Simulation summary

According to HSE06 hybrid DFT, a W-for-Hf substitution adjacent to a vacant O site in monoclinic hafnium dioxide (space group #14) (on the O site with 3 Hf neighbours at a mean 2.08 Å, net spin 3 μB at charge -1 and 2 μB at charge -2) (remark: the spin is unsure; the carrier changes its orbital on the way; from an extrapolated curve; such barriers missed their lab check, and real ones can be far lower) has a classical capture barrier from the configuration-coordinate curves (electron capture at charge -1) of 0.01 eV. According to r2SCAN meta-GGA, a substitutional In impurity adjacent to a substitutional Se impurity in c-elemental silicon (net spin 0 μB at charge +1 and 1 μB at charge 0) (remark: from an extrapolated curve; such barriers missed their lab check, and real ones can be far lower) has a classical capture barrier from the configuration-coordinate curves (electron capture at charge +1) of 0.12 eV. According to DD-r²SCAN, a vacant O site adjacent to a H interstitial in low quartz (silicon dioxide) (net spin 0 μB at charge +3 and 1 μB at charge +2) (remark: one charge is never the lowest (negative U); the pair isn't bound at some charges; an unsure charge correction; the carrier changes its orbital on the way; such barriers missed their lab check, and real ones can be far lower) has a classical capture barrier from the configuration-coordinate curves (hole capture at charge +2) of 1.45 eV and a Marcus capture barrier (hole capture at charge +2) of 0.60 eV. According to HSE06 hybrid DFT, a W-for-Hf substitution adjacent to a H interstitial in ordered Hf0.5Zr0.5O2 (space group #7) (net spin 1 μB at charge +2 and 2 μB at charge +1, in a metastable form at charge +1) (remark: the pair isn't bound at some charges; such barriers missed their lab check, and real ones can be far lower) has a classical capture barrier from the configuration-coordinate curves (electron capture at charge +2) of 0.56 eV and a Marcus capture barrier (electron capture at charge +2) of 0.51 eV. At the HISS level, a N-for-O substitution in c-indium sesquioxide (net spin 0 μB at charge +1 and 1 μB at charge 0) (remark: one charge is never the lowest (negative U); a lower electronic state was found; one vibration describes it poorly; the host also self-traps holes; such barriers missed their lab check, and real ones can be far lower) shows a classical capture barrier from the configuration-coordinate curves (hole capture at charge 0) of 0.14 eV. According to HISS, a N-for-O substitution in monoclinic zirconium oxide (on the O site with 3 Zr neighbours at a mean 2.09 Å, net spin 0 μB at charge +5 and 1 μB at charge +4) (remark: it has rearranged away from the named sites; an unsure charge correction; the host also self-traps holes; such barriers missed their lab check, and real ones can be far lower) has a classical capture barrier from the configuration-coordinate curves (hole capture at charge +4) of 0.02 eV and a Marcus capture barrier (hole capture at charge +4) of 0.02 eV. According to HSE06 hybrid DFT, a S-for-C substitution adjacent to the C self-interstitial in 4H-carborundum (space group #186) (on the hexagonal site of C, net spin 0 μB at charge 0 and 1 μB at charge -1) (remark: it has rearranged away from the named sites; such barriers missed their lab check, and real ones can be far lower) has a classical capture barrier from the configuration-coordinate curves (electron capture at charge 0) of 0.07 eV. At the HSE06 hybrid DFT level, a Ti-for-Si substitution adjacent to a vacant N site in beta-trisilicon tetranitride (on the N site with 3 Si neighbours at a mean 1.74 Å, net spin 1 μB at charge -2 and 2 μB at charge -3) (remark: the spin is unsure; such barriers missed their lab check, and real ones can be far lower) shows a classical capture barrier from the configuration-coordinate curves (electron capture at charge -2) of 0.07 eV and a Marcus capture barrier (electron capture at charge -2) of 0.07 eV. According to r2SCAN meta-GGA, C on La's site in hexagonal La2O3 (space group P-3m1) (net spin 0 μB at charge -1 and 1 μB at charge -2, in a metastable form at charge -1) (remark: it has rearranged away from the named sites; one charge is never the lowest (negative U); the same atoms are lower as another defect; the host also self-traps holes; such barriers missed their lab check, and real ones can be far lower) has a classical capture barrier from the configuration-coordinate curves (hole capture at charge -2) of 1.15 eV. At the HSE06 hybrid DFT level, an O-for-As substitution in zinc blende aluminium arsenide (space group #216) (net spin 1 μB at charge 0 and 0 μB at charge -1) (remark: one vibration describes it poorly; from an extrapolated curve; such barriers missed their lab check, and real ones can be far lower) shows a classical capture barrier from the configuration-coordinate curves (hole capture at charge -1) of 0.22 eV. At the HSE06 hybrid DFT level, a vacant O site in rock salt magnesia (net spin 0 μB at charge +2 and 1 μB at charge +1) (remark: such barriers missed their lab check, and real ones can be far lower) shows a classical capture barrier from the configuration-coordinate curves (electron capture at charge +2) of 1.55 eV, a Marcus capture barrier (electron capture at charge +2) of 1.52 eV, a classical capture barrier from the configuration-coordinate curves (hole capture at charge +1) of 0.41 eV and a Marcus capture barrier (hole capture at charge +1) of 0.36 eV. At the DD-r²SCAN level, a Li-for-Ga substitution adjacent to a vacant O site in monoclinic gallia (on the Ga site with 4 O neighbours at a mean 1.84 Å and the O site with 3 Ga neighbours at a mean 1.91 Å, net spin 1 μB at charge +1 and 0 μB at charge 0) (remark: such barriers missed their lab check, and real ones can be far lower) shows a classical capture barrier from the configuration-coordinate curves (electron capture at charge +1) of 0.87 eV and a Marcus capture barrier (electron capture at charge +1) of 1.03 eV. At the HISS level, Mn on Ga's site next to interstitial H in wurtzite GaN (space group P63mc) (net spin 4 μB at charge +1 and 5 μB at charge 0) (remark: such barriers missed their lab check, and real ones can be far lower) shows a classical capture barrier from the configuration-coordinate curves (electron capture at charge +1) of 1.31 eV, a Marcus capture barrier (electron capture at charge +1) of 1.39 eV and a Marcus capture barrier (hole capture at charge 0) of 0.04 eV. At the HISS level, a substitutional P impurity adjacent to a substitutional Sb impurity in diamond-cubic germanium (net spin 1 μB at charge +1 and 0 μB at charge 0) (remark: one charge is never the lowest (negative U); it has rearranged away from the named sites; the pair isn't bound at some charges; one vibration describes it poorly; from an extrapolated curve; such barriers missed their lab check, and real ones can be far lower) shows a classical capture barrier from the configuration-coordinate curves (electron capture at charge +1) of 0.01 eV, a Marcus capture barrier (electron capture at charge +1) of 0.00 eV and a Marcus capture barrier (hole capture at charge 0) of 0.00 eV. At the HSE06 hybrid DFT level, a vacant Be site in bromellite (beryllia) (net spin 2 μB at charge 0 and 1 μB at charge -1) (remark: the carrier changes its orbital on the way; from an extrapolated curve; such barriers missed their lab check, and real ones can be far lower) shows a classical capture barrier from the configuration-coordinate curves (hole capture at charge -1) of 0.21 eV. At the HISS level, a N-for-O substitution in zircon-type ZrSiO4 (net spin 1 μB at charge +4 and 2 μB at charge +3) (remark: it has rearranged away from the named sites; the same atoms are lower as another defect; one charge is never the lowest (negative U); one vibration describes it poorly; the carrier changes its orbital on the way; such barriers missed their lab check, and real ones can be far lower) shows a classical capture barrier from the configuration-coordinate curves (hole capture at charge +3) of 0.60 eV.